SG4 gives hexagonal SrIr3Ga2 (space group P6/mmm, no. 191) (sheared by +2.25% between the [1-100] and [11-20] axes) an energy relative to the unstrained cell of 2.338 meV/atom and a shear stress of 1.881 GPa.

r2SCAN+rVV10 predicts that rhombohedral Ba2Pd6GaAs (space group R-3m, no. 166) (uniaxial [0001] strain of -1%) has an energy relative to the unstrained cell of 0.503 meV/atom and a uniaxial stress, positive in tension of -0.692 GPa.

r2SCAN predicts that hexagonal U2Co3Si (space group P63/mmc, no. 194) (biaxially strained by +3.6% in the (0001) plane, cell otherwise fixed) (remark: doubtful) has an energy relative to the unstrained cell of 39.82 meV/atom and a mean in-plane stress, positive in tension of 11.57 GPa.

r2SCAN gives Al5Ga3N8 (space group C222) (+1.5% uniaxial strain along [100]) an energy relative to the unstrained cell of 2.862 meV/atom and a uniaxial stress, positive in tension of 7.157 GPa.

PET-OMat-S (machine-learned potential) gives tetragonal ZnCdTe2 (space group P-4m2, no. 115) (uniaxial [110] strain of +1.5%) an energy relative to the unstrained cell of 0.717 meV/atom and a uniaxial stress, positive in tension of 0.461 GPa.

SevenNet-l3i5 (machine-learned potential) gives monoclinic HfZrSi4C6 (space group Cm, no. 8) (biaxially strained by +2% in the (001) plane, cell otherwise fixed) an energy relative to the unstrained cell of 11.97 meV/atom and a mean in-plane stress, positive in tension of 7.666 GPa.

GAM gives B1 TlCl (ε_biax = +1% in the (110) plane) an energy relative to the unstrained cell of 0.343 meV/atom and a mean in-plane stress, positive in tension of 0.272 GPa.

LDA gives orthorhombic WTiIr2O8 (space group Cmm2, no. 35) (biaxially strained by +1% in the (100) plane, cell otherwise fixed) an energy relative to the unstrained cell of 4.449 meV/atom and a mean in-plane stress, positive in tension of 6.602 GPa.